Computed values

We ran r2SCAN+SOC on monoclinic dilithium naphthalenedicarboxylate (C12H6Li2O4) (space group P2_1/c) and found that its valence spin splitting is 0.00 meV, its valence spin splitting coefficient α is 0.00 eV Å, its conduction spin splitting is 0.00 meV and its conduction spin splitting coefficient α is 0.00 eV Å.

When orthorhombic Li2Cs3I5 (space group Imm2) is calculated with r2SCAN+SOC, the valence spin splitting is 0.00 meV and the conduction spin splitting is 0.00 meV.

When Ag5SbS4 (space group Immm) is calculated with r2SCAN+SOC, the valence spin splitting is 0.00 meV, the valence spin splitting coefficient α is 0.00 eV Å, the conduction spin splitting is 0.00 meV and the conduction spin splitting coefficient α is 0.00 eV Å.

We ran r2SCAN+SOC on orthorhombic SnCs2F4 (space group Cmcm) and found that its valence spin splitting is 0.00 meV, its valence spin splitting coefficient α is 0.00 eV Å, its conduction spin splitting is 0.00 meV and its conduction spin splitting coefficient α is 0.00 eV Å.

When KGa(SeO4)2 (space group C2/m) is calculated with r2SCAN+SOC, the valence spin splitting is 0.00 meV, the valence spin splitting coefficient α is 0.00 eV Å, the conduction spin splitting is 0.00 meV and the conduction spin splitting coefficient α is 0.00 eV Å.

We ran r2SCAN+SOC on K6PbF8 (space group R-3) and found that its valence spin splitting is 0.00 meV, its valence spin splitting coefficient α is 0.00 eV Å, its conduction spin splitting is 0.00 meV and its conduction spin splitting coefficient α is 0.00 eV Å.

When K2SrThS4 (space group P2/m) is calculated with r2SCAN+SOC, the valence spin splitting is 0.00 meV, the valence spin splitting coefficient α is 0.00 eV Å, the conduction spin splitting is 0.00 meV and the conduction spin splitting coefficient α is 0.00 eV Å.

We ran r2SCAN+SOC on monoclinic C16H12N2O5Pb (space group C2/c) and found that its valence spin splitting is 0.00 meV, its valence spin splitting coefficient α is 0.00 eV Å, its conduction spin splitting is 0.00 meV and its conduction spin splitting coefficient α is 0.00 eV Å.

When orthorhombic CuCeNaTe3 (space group Cmcm) is calculated with r2SCAN+SOC, the valence spin splitting is 0.00 meV, the valence spin splitting coefficient α is 0.00 eV Å, the conduction spin splitting is 0.00 meV and the conduction spin splitting coefficient α is 0.00 eV Å.

We ran r2SCAN+SOC on triclinic C12H20N12Na2NiO18 (space group P-1) and found that its valence spin splitting is 0.00 meV, its valence spin splitting coefficient α is 0.00 eV Å, its conduction spin splitting is 0.00 meV and its conduction spin splitting coefficient α is 0.00 eV Å.

When monoclinic hafnium zirconate (HfZrO4) (space group P2_1/c) is calculated with r2SCAN+SOC, the valence spin splitting is 0.00 meV, the valence spin splitting coefficient α is 0.00 eV Å, the conduction spin splitting is 0.00 meV and the conduction spin splitting coefficient α is 0.00 eV Å.

When triclinic C20H14N2O8 (space group P-1) is calculated with r2SCAN+SOC, the valence spin splitting is 0.00 meV, the valence spin splitting coefficient α is 0.00 eV Å, the conduction spin splitting is 0.00 meV and the conduction spin splitting coefficient α is 0.00 eV Å.